DFT results

At the HSE06+D3 level, hexachlorobenzene (C6Cl6) (under biaxial strain of +1% in the (100) plane) shows a volume of 20.3 Å^3/atom.
At the r2SCAN level, Cr5W2 [I4/mmm] shows a volume of 12.7 Å^3/atom.
At the MACE-MPA-0 (machine-learned potential) level, Ni2PtPdSi4 [No. 1] (ordered P1 structure with 67% unlike-atom pairs) shows a volume of 13.5 Å^3/atom.
According to PBEsol, TaRuNi2O6 [No. 146] has a volume of 10.2 Å^3/atom.
At the PBEsol level, RhRbS2 [No. 160] shows a volume of 20.5 Å^3/atom.
At the PBEsol level, GaMn2Ta [No. 123] shows a volume of 13.1 Å^3/atom.
According to PET-OMat-S (machine-learned potential), hexagonal NiSrO3 [No. 194] (under 9 GPa pressure) has a volume of 11.3 Å^3/atom.
At the PBEsol level, Sc5SbTe4 [Immm] shows a volume of 24.4 Å^3/atom.